Calculated properties

Q: What does LDA give for the bilayer with SnS2 below and ZrSSe above, AbC BaC stacking, ZrSSe layered Se-Zr-S from the bottom (sites lettered from the bottom, anions in capitals, strained to a common lattice) (remark: not checked against measurements)?
A: The energy relative to AbC AcB stacking is -17.91 meV per unit cell, the interlayer spacing between the facing atomic planes is 2.800 Å, the electrostatic potential step (vacuum above minus below) is -33.1 mV, the interlayer shear mode of rigid layers is 21.4 cm-1 and the interlayer breathing mode of rigid layers is 38.4 cm-1.